At the r2SCAN+rVV10 level, cubic CaSe (100) on monoclinic Ga$_{2}$O$_{3}$ (100) shows a work of interfacial separation of 0.443 J/m², a shortest interatomic distance across the interface of 2.74 Å and an interfacial dipole of 0.113 eV.
According to r2SCAN+rVV10 with HSE06 band edges, the SnO2-terminated cubic perovskite-type BaSnO$_{3}$ (001)/Ir (001) interface has an n-type Schottky barrier height of 0.740 eV.
According to r2SCAN+rVV10 with HSE06 band edges, cubic CaO (100) grown on rhombohedral GeTe (11$\bar{2}$0) has a valence band offset E$_{v}$(film) − E$_{v}$(substrate) of -2.11 eV and a conduction band offset E$_{c}$(film) − E$_{c}$(substrate) of 2.49 eV.
According to r2SCAN+rVV10, P63/mmc Ru(0001) on Pm-3m LaMg(111) has a work of interfacial separation of 3.09 J/m², a shortest interatomic distance across the interface of 2.41 Å and a ΔΦ (film relative to the substrate) of 2.66 eV.
At the r2SCAN+rVV10 with HSE06 band edges level, Fm-3m SrO(100) on Pnma GeS(001) shows a valence band offset E$_{v}$(film) − E$_{v}$(substrate) of -0.250 eV and a conduction band offset E$_{c}$(film) − E$_{c}$(substrate) of 2.84 eV.
According to r2SCAN+rVV10, Fm-3m Au(100) on Cm AlGa3N4(010) [wurtzite (11-20)] has a shortest interatomic distance across the interface of 2.17 Å and an interfacial dipole of 0.380 eV.
At the r2SCAN+rVV10 with HSE06 band edges level, P63/mmc NbSe2(0001) on Pm-3m BaSnO3(100) (remark: this method failed a lab check: a barrier's change between two metals on one substrate) shows an n-type Schottky barrier height of 1.57 eV and a p-type Schottky barrier height of 1.02 eV.
According to r2SCAN+rVV10, orthorhombic V$_{2}$MoO$_{8}$ (010) on rhombohedral KPrS$_{2}$ (10$\bar{1}$4) has a work of interfacial separation of 0.563 J/m² and a shortest interatomic distance across the interface of 2.32 Å.